Calculated properties

Task: estimate the r2SCAN+U result for LiBa$_4$MnW$_2$O$_{12}$ in P3m1, No. 156.
Answer: average volume per atom 14.0 A^3/atom

Q: What does r2SCAN give for MgTiNi$_2$ (331) in Fm$\bar{3}$m, No. 225 (spin polarization neglected)?
A: The E$_{vac}$ − E$_F$ is 3.96 eV.

Task: estimate the r2SCAN result for Tl$_2$NiF$_6$ in F$\bar{4}$3m, No. 216.
Answer: ρ 6.64 g/cm3 and cohesive energy per atom 3.61 eV per atom

Task: estimate the HSE06 result for CuNbPtS4 in I-4.
Answer: theoretical band-gap energy 1.31 eV